Formula; Symmetry; Method; Remark; Largest screened d-shell local moment in the paramagnetic phase [Bohr magnetons]; max. instantaneous d moment [Bohr magnetons]
Cu4CoSi2S7; C2; PBEsol+DMFT; not the ground state; 2.834; 2.876